Computed values

(110)-oriented cubic BiNiLa surface (space group F-43m), 4.7 Å thick film by r²SCAN+rVV10 → theoretical band gap Eg 0.69 eV
Nb6CN2, (10-10)-cut slab, about 9 Å thick, orientation given in the ordered crystal's axes, with titanium in place of the outermost niobium by optPBE-vdW → WF 3.32 eV
monoclinic ordered Hf0.6Zr0.4S0.8Se1.2 (space group Cm), ultrathin sheet, 2-layer-thick film by HSE06+D3 (remark: doubtful) → electron affinity χ 5.00 eV
NaSrRhF6 (space group P312) by PBEsol+DMFT → max. long-lived d moment (PM state) 0.037 μB, maximum instantaneous local moment of a d shell 0.782 μB
tetragonal NdLa3S4F4 (space group I4mm) by HSE06 hybrid DFT → theoretical band gap Eg 2.26 eV
(100)-oriented monoclinic Ni2Ge3O8 surface (space group C2/m), 14.1 Å thick film by DFT (PBEsol) → electron affinity χ 4.86 eV
monoclinic RuK2Br6 (space group C2/m) by HSE06 hybrid DFT (remark: doubtful) → theoretical largest gap near EF 1.441 eV
tetragonal AgMg2BaSi (space group I4mm) by HSEsol → theoretical band gap Eg 0.00 eV